| Crystal | Symmetry | System | Functional | Remark | Result |
|---|---|---|---|---|---|
| BaAu₂Zn₂ | I4/mmm | - | DFT-HSE06 | - | density of states within about 0.2 eV of the Fermi level 0.403 states/eV per atom |
| RbKMgCl₄ | I4mm | - | optB88-vdW | - | mean electron effective mass 0.40 electron masses |
| Sr₂ScAg₃ | P4/mmm | - | PET-OMat-S (machine-learned potential) | - | shear modulus (Hill average) 16.72 GPa; Young's modulus (Hill average) 43.97 GPa; elastic constant C11 56.73 GPa; elastic constant C12 31.56 GPa; elastic constant C13 29.06 GPa; elastic constant C33 64.20 GPa |
| PdGa | P213 | - | DFT-PBEsol | - | calculated band gap 0.00 eV |
| WRuAg₂ | I-4m2 | - | DFT-r2SCAN | - | density of states within about 0.2 eV of the Fermi level 0.580 states/eV per atom; mean Fermi velocity 2.940 10⁵ m/s |
| Li₂YSbTe₂Se₂ | P2/m | - | DFT-r2SCAN | - | mean distance from Te to its 6 nearest neighbours 2.978 Å; mean distance from Se to its 6 nearest neighbours 2.978 Å |
| Nb₃Pd | Cmmm | - | DFT-r2SCAN | - | formation energy -0.18 eV per atom |
| Ca₂La₄Sn₂ON | I4/mmm | - | DFT-PBEsol | - | density of states within about 0.2 eV of the Fermi level 0.649 states/eV per atom |
| MgCdS2 | Pc | - | DFT-r2SCAN | - | formation energy -1.18 eV per atom |
| Na₄Be₄AsP₃ | I4mm | under 6 GPa pressure | GW (G0W0@r2SCAN) | - | calculated smallest direct gap 2.625 eV |
| Nb₂Ru | I4/mmm | - | DFT-r2SCAN | - | lowest optical phonon at the zone centre (negative if imaginary) 142.3 cm⁻¹; resistivity from phonons at 300 K (in the basal plane) 27.61 μΩ cm; resistivity from phonons at 300 K (along c) 37.11 μΩ cm; electron-phonon coupling constant λ 0.960; electrons' mean free path at 300 K 3.951 nm |
| ZnCd₃Hg₂Se₄Te₂ | Cm | - | MACE-MPA-0 (machine-learned potential) | - | volume 31.3 Å³ per atom |
| HfAu2Ga | P4/mmm | - | SevenNet-l3i5 (machine-learned potential) | doubtful: it relaxed to a cell whose proportions differ from the given one's by over 8% | lowest optical phonon at the zone centre (negative if imaginary) 47.95 cm⁻¹ |
| InGaAlP₃ | Cc | - | GFN1-xTB (tight binding) | - | lowest optical phonon at the zone centre (negative if imaginary) 60.14 cm⁻¹ |
| Mg₂HfZrN₄ | P2/m | - | DFT (LDA) | - | volume 10.9 Å³ per atom |
| MgZnGa₆ | P4/mmm | - | DFT-PBEsol | - | elastic constant C33 78.04 GPa; elastic constant C44 1.25 GPa; Poisson's ratio (Hill average) 0.454 |